DFT results

With r2SCAN+rVV10, we obtain for the cubic BaZrO3(100)/hexagonal WN(10-10) interface (remark: it rests on a soft mode; an idealized interface; this method failed its lab check) a relaxed-ion inverse interface capacitance of 0.4 m²/F and a relaxed-ion EOT penalty of 0.2 Å. With r2SCAN+rVV10, we obtain for the orthorhombic SrZrO3(010)/cubic Ir(100) interface (remark: it rests on a soft mode; an idealized interface; this method failed its lab check) a relaxed-ion inverse interface capacitance of 0.5 m²/F and a relaxed-ion EOT penalty of 0.2 Å. Calculations on R-3c Al2O3(01-12) on Im-3m Mo(100) with r2SCAN+rVV10 (remark: an idealized interface; this method failed its lab check) yield a relaxed-ion inverse interface capacitance of -1.1 m²/F and a relaxed-ion EOT penalty of -0.4 Å. With r2SCAN+rVV10, we obtain for the orthorhombic CaZrO3(010)/cubic CoSi2(110) interface (remark: it rests on a soft mode; an idealized interface; this method failed its lab check) a relaxed-ion inverse interface capacitance of -0.4 m²/F and a relaxed-ion EOT penalty of -0.1 Å.